{"formula": "reaction Rh(C2H4)2(acac)* → Rh(CH3C(O)CHC(CH2)O)(C2H4)2* + H* on Rh(111) precovered with 7.6 CO per nm²", "case": "1.57 nm² cell, acac: acetylacetonate", "xc": "harmonic transition-state theory on optB88-vdW//rev-vdW-DF2", "remark": "the same calculation in rev-vdW-DF2 missed its lab check on clean surfaces' barriers; may be too fast, as any rise to the separated fragments isn't counted", "log10 k_fwd (s⁻¹) at 200 °C": 6.8, "log10 k_fwd (s⁻¹) at 300 °C": 7.9, "log10 k_fwd (s⁻¹) at 400 °C": 8.6}